crystal & space group & case & functional & result \\
\hline
wurtzite GaN & - & Mn$_\text{Ga}$-F$_\text{i}$ associate, charge -1, spin 2, about Cs symmetry, nucleus: Ga with 4 N at 1.89 to 1.96 Å, 3.22 Å from the atom with the most spin, mean of 2 alike & PBEsol on HSE06 geometries & ⁶⁹Ga quadrupolar coupling constant C$_{Q}$ -12.6 MHz; Voronoi spin population of the atom 0.011 electrons \\
β-Ga$_{2}$O$_{3}$ & C2/m & In$_\text{Ga}$-Zn$_\text{Ga}$ associate, charge 0, spin 1/2, on the Ga site with 4 O at a mean 1.84 Å and the Ga site with 6 O at a mean 2.00 Å, about Cs symmetry, nucleus: Ga with 6 O at 1.92 to 2.08 Å, 2.05 Å from the atom with the most spin, mean of 2 alike & DFT-HSE06 & ⁶⁹Ga quadrupolar coupling constant C$_{Q}$ 14.9 MHz; η$_{EFG}$ 0.48; Voronoi spin population of the atom -0.006 electrons; atomic s spin population ρ$_{s}$ (PAW sphere) -0.003 electrons; p-projected spin magnetization within the atom's PAW sphere -0.006 electrons \\